DFT results

r2SCAN+rVV10 predicts that an F atom (bonded to 2 Al of the surface) of reacted PF5 (split into F4HOP (with OH from the slab, with no bond to the surface) and F (on Al)) on hydroxylated alpha-phase Al$_{2}$O$_{3}$ (0001) with 15.3 × 10¹⁴ bridging OH groups per cm² (adsorbed at an areal density of 0.73/nm²) (remark: other products may be lower) has a minimum adsorbate–substrate bond length d(F–Al) of 1.79 Å, a distance from F to the farthest surface Al atom bonded to it of 1.91 Å and a height above the topmost non-hydrogen atom of the adsorbate-free surface of -0.1 Å.